First-principles data

- Mg on Zr's site in amorphous Cu50Zr50, mean over sites: DFT-r2SCAN (remark: a learned potential made the glass) Bader charge on the Mg atom 1.52 e, Bader volume of Mg 6.2 Å³, magnetic moment of Mg 0 Bohr magnetons, d_min(Mg–X), X = any neighbouring atom 2.68 Å
- rhodium silicide (RhSi) (Pnma, orthorhombic), magnesium incorporated on the rhodium sublattice: DFT-r2SCAN Bader charge on Mg 1.62 e, local magnetic moment on Mg 0 Bohr magnetons, Ω_rel 5.8 Å³, nearest Mg–Si separation 2.52 Å, nearest Mg–Rh separation 2.76 Å
- monoclinic zirconium dioxide (P21/c, monoclinic), magnesium incorporated on the zirconium sublattice neighboring magnesium incorporated on the zirconium sublattice, charge -2, atom: Mg with 7 O at 2.03 to 2.34 Å, part of the defect: DFT-r2SCAN ground-state q_Bader(Mg) 1.71 e
- gallium(III) nitride (GaN), fluorine incorporated on the nitrogen sublattice neighboring magnesium incorporated on the gallium sublattice, charge -1, atom: Mg with 1 F at 1.91 Å and 3 N at 2.00 to 2.02 Å, part of the defect: DFT-r2SCAN ground-state q_Bader(Mg) 1.63 e